First-principles data

With HSE06 (relaxed in HSE06), we obtain for the Cl_O defect in a-In-Ga-O (In/Ga = 1/5) (at an O site with original Ga–O bond lengths of 1.84, 1.84 and 1.92 Å) (remark: a learned potential made the glass; not checked against measurements; one site in one model; includes a lasting rearrangement of the glass) an energy of the oxygen vacancy filling reaction with half a molecule of Cl2 (defect charge 0 unfilled and +1 filled, Fermi level at the conduction band minimum, negative if favoured) of -1.22 eV and an energy of the oxygen vacancy filling reaction with half a molecule of Cl2 (defect charge +2 unfilled and +1 filled, Fermi level at the conduction band minimum, negative if favoured) of -2.99 eV.
Calculations on F on O's site next to a vacancy of O in alpha-Al2O3 (space group R-3c) (charge +1) with DFT-r2SCAN (remark: such values missed their lab check) yield an initial-state O 1s ΔBE referenced to the defect-free host (1 atom, distance to defect center 2.3 Å, algebraic minimum over 2 nonequivalent sites at that distance) of 0.60 eV, an O 1s BE shift vs. defect-free bulk in the initial-state approximation (single atom 2.3 Å from the defect centre, higher-valued of 2 environments at this distance) of 0.67 eV, a ΔEB(O 1s) w.r.t. perfect bulk (initial-state approx., 1 atom, 2.9 Å from defect center) of 0.57 eV, an O 1s BE(defective) − BE(pristine), initial state only, 2-atom mean for the lower-valued of 2 kinds of site at 3.5 Å from the defect centre of 0.47 eV, an O 1s BE shift vs. defect-free bulk in the initial-state approximation (single atom 3.5 Å from the defect centre, higher-valued of 2 environments at this distance) of 0.61 eV and a ΔEB(O 1s) w.r.t. perfect bulk (initial-state approx., 1 atom, 3.6 Å from defect center) of 0.56 eV.